Computed values

Formula & Symmetry & Theory & Result \\
\hline
hexagonal CuBe₃ & P6₃/mmc & DFT (PBEsol) & Allen–Dynes logarithmic average frequency 36.8 meV; intrinsic London penetration depth 30 nm; clean-limit coherence length 867 nm; relative spread of the superconducting gap Δk across the Fermi surface 59 %; product λ⟨ω²⟩ of EPC constant and mean square phonon frequency 979 meV² \\
LaPdTl & P-62m & DFT (PBEsol) & Allen–Dynes logarithmic average frequency 8.8 meV; intrinsic London penetration depth 80 nm; clean-limit coherence length 142 nm; relative spread of the superconducting gap Δk across the Fermi surface 20 %; product λ⟨ω²⟩ of EPC constant and mean square phonon frequency 69 meV² \\
cubic Li₂HgAl & F4̄3m & DFT (PBEsol) & Allen–Dynes logarithmic average frequency 16.9 meV; product λ⟨ω²⟩ of EPC constant and mean square phonon frequency 231 meV² \\
tetragonal SrAu₂Ge₂ & I4/mmm & DFT (PBEsol) & Allen–Dynes logarithmic average frequency 5.2 meV; intrinsic London penetration depth 46 nm; clean-limit coherence length 480 nm; relative spread of the superconducting gap Δk across the Fermi surface 49 %; product λ⟨ω²⟩ of EPC constant and mean square phonon frequency 75 meV² \\
trigonal Li₂Ti₄N₅ & P3̄m1 & DFT (PBEsol) & Allen–Dynes logarithmic average frequency 31.2 meV; intrinsic London penetration depth 61 nm; clean-limit coherence length 30 nm; relative spread of the superconducting gap Δk across the Fermi surface 30 %; product λ⟨ω²⟩ of EPC constant and mean square phonon frequency 1200 meV² \\
half-Heusler MgCuSn & - & DFT (PBEsol) & Allen–Dynes logarithmic average frequency 15.4 meV; product λ⟨ω²⟩ of EPC constant and mean square phonon frequency 91 meV² \\
trigonal RuCu₂Be₃ & P3̄m1 & DFT (PBEsol) & Allen–Dynes logarithmic average frequency 21.3 meV; intrinsic London penetration depth 43 nm; clean-limit coherence length 269 nm; relative spread of the superconducting gap Δk across the Fermi surface 43 %; product λ⟨ω²⟩ of EPC constant and mean square phonon frequency 553 meV² \\
Nb3Be2 & P4/mbm & DFT (PBEsol) & Allen–Dynes logarithmic average frequency 19.0 meV; intrinsic London penetration depth 59 nm; clean-limit coherence length 47 nm; relative spread of the superconducting gap Δk across the Fermi surface 41 %; product λ⟨ω²⟩ of EPC constant and mean square phonon frequency 530 meV² \\